Computed values

Crystal; Case; Method; Remark; (+2/+1) charge transition level above the VBM of GaN [eV]
S_N substitutional at a three-Ga-backed N dangling-bond site near a SiO2/polar-face GaN interface; 1.1 Å into the GaN from interface 2, the N face, (000-1), of GaN against SiO2; HISS; "one site in one model; a metastable level in HSE06; the defect moves or rebonds away from this site; the same calculation in HSE06 missed its lab check"; 1.82